Computed values

Task: estimate the r2SCAN+rVV10 result for the reaction [C2F3O2]* + Hf(NMe2)4 → NMe2* + [C2F3O2]Hf(NMe2)3* (Hf(NMe2)4 = tetrakis(dimethylamido)hafnium) at a full inhibitor layer of CF3COOH (bound by CF3COOH + OH* → C2O2F3* + H2O; 4.2 per nm²), less one molecule per cell, on amorphous HfO2 surface with an OH density of 6.7 nm⁻² (1.19 nm² of surface per supercell) (remark: not checked against measurements; in the adsorbed product the ligand only bridges to the surface; one patch of a glass that a learned potential made).
Answer: reaction energy before product desorption, relative to the separated reactants -0.68 eV